(101)-oriented alpha-cristobalite SiO₂ with a silanol number of 4.9 OH/nm2 (all single silanols), reaction La-O-H* + Sn(NMe2)4 → La-O-Sn(NMe2)3* + HNMe2 (next cycle's ligand exchange; following O-H* + LaCp3 → O-La(C5H5)2* + CpH and then O-La(C5H5)2* + H2O → O-La(C5H5)(OH)* + CpH and then O-La(C5H5)(OH)* + H2O → O-La(OH)2* + CpH; the grafted La is bonded to two O and two OH of the surface), periodic cell with a 1.63 nm² cross section by r²SCAN+rVV10 (remark: the reference surface relaxed to a lower form; the starting fragment isn't quite the equation's) -> ε_HOMO of the starting slab relative to the vacuum level -6.93 eV, position of the initial slab's lowest empty electronic state relative to E_vac -1.27 eV, outward dipole change Δμ per cell (TS − initial surface) 0.59 e Å